r2SCAN+rVV10 gives a surface Ru atom (bonded to 9 Ru, and to C of the adsorbate; level with the adsorbate-free surface's top heavy atom; one of 6 alike) beside reacted AlMe3 (split into CH3Al (on Ru) and 2 × CH3 (on Ru)) on Ru(0001) (clean surface) (coverage 0.99 per nm²) (remark: other products may be lower) a shortest Ru–Ru bond of 2.60 Å, a longest Ru-Ru bond distance of 2.72 Å and a surface–adsorbate Ru–C bond length of 2.29 Å. LAK predicts that an orthorhombic Hf0.5Zr0.5O2 MIM capacitor with (111)-oriented TiN electrodes, 5.6 added O atoms per nm² and one Zr replaced by Al (5.4 Å from the electrode's outer plane at interface 1, in the orthorhombic Hf0.5Zr0.5O2, at a site bonded to 7 O, 6.3×10¹³ per cm²) (remark: one site in one model; the oxide holds a little charge at the Fermi level) has a defect charge q for the Fermi level at that of the electrode of -1 e.